[r²SCAN] monoclinic HfO₂ (P2₁/c, No. 14), Au-for-Hf substitution: Bader charge of the Au atom (defect charge +1) = 1.70 e, Bader charge of the Au atom (defect charge -1) = 1.23 e, Bader charge of the Au atom (defect charge -2) = 0.92 e, Bader charge of the Au atom (defect charge -3) = 0.40 e
[r²SCAN] anatase TiO2 (I41/amd), Au on Ti's site (remark: this charge state isn't settled): Bader charge of the Au atom (defect charge +3) = 1.72 e